First-principles data

At the r²SCAN+D3(BJ) level, La2GeBr2 (space group P-3m1, No. 164) (shear strain of +3.38% between the [1-100] and [11-20] directions) shows an elastic strain energy of 2.783 meV per atom and a shearing stress (τ) of 0.796 GPa.
According to GGA-PBEsol, Rb2KNaCu2As2 (space group Pm, No. 6) has a ΔH_f of -0.28 eV atom⁻¹.
At the r²SCAN level, GaAl4P2As3 (space group R3m, No. 160) (shear strain of +1.8% between the [11-20] and [0001] directions) (remark: doubtful) shows a CBM effective mass of 0.34 m0.
At the PET-OMat-S (machine-learned potential) level, Hf2IrPdSi2 (space group Pmn21, No. 31) shows a volume of 16.1 A^3/atom.
According to PBE0-1/3, Sr2Ca2AsBiO (space group I4mm) has a calculated band gap E_g of 2.71 eV.
According to r²SCAN, CaTa2O6 (space group C2/m, No. 12) has a ΔH_f of -3.27 eV atom⁻¹.
According to HSE, K2UO4 (space group I4/mmm) has a calculated lowest direct band-gap energy E_dir of 4.093 eV.
At the mTASK level, PdIn (space group Pm-3m, No. 221) (under biaxial strain of -3% in the (111) plane) shows a DOS within ~0.2 eV of E_F of 0.286 states/eV per atom and an average Fermi velocity of 12.32 10⁵ m/s.
According to PBEsol+DMFT, Mn6FeInO2 (space group Fm-3m, No. 225) (under biaxial strain of -2.4% in the (001) plane) has a calculated band gap E_g of 0.00 eV.
At the PET-MAD-S 1.6 (machine-learned potential) level, Mg2Zn2S3Se (space group P3m1, No. 156) shows a volume of 22.0 A^3/atom.
At the HSE level, Ca2MgMoO6 (space group P-1) (on the lattice of Sr2MgMoO6) shows a calculated lowest direct band-gap energy E_dir of 3.640 eV and a median of the optical transition energies of 8.552 eV.
At the GGA-PBEsol level, TaMoN (space group P4/nmm, No. 129) (remark: doubtful: two programs disagree under PBEsol) shows a reflectivity R(λ = 589 nm) of 46.17 %, an Im(ñ) at 589 nm of 2.390 and an Im(ñ) at 193 nm of 2.346.
According to MACE-MPA-0 (machine-learned potential), SrPtPb (space group P63/mmc, No. 194) has a G_Hill of 20.93 GPa, a Hill-averaged Young's modulus of 54.61 GPa, an energy difference ΔE with respect to the P213 phase of -5.02 meV per atom, a Hill-averaged Poisson ratio of 0.304, a longitudinal sound speed in the polycrystalline material of 2.706 km/s and an aggregate shear-wave velocity V_S of 1.435 km/s.
According to GGA-PBEsol, CrCo2Ge (space group P4/mmm, No. 123) has a min. optical phonon freq. at Γ (imag. as negative) of 145.6 cm^-1.
According to r²SCAN+SOC, Ta3Ru3Ga2 (space group R3m, No. 160) has a volume of 15.2 A^3/atom.
According to rVV10, C28H14F2N4 (space group P-1, No. 2) (remark: without LO-TO splitting) has a maximum zone-center phonon frequency (no LO-TO splitting) of 3128 cm^-1.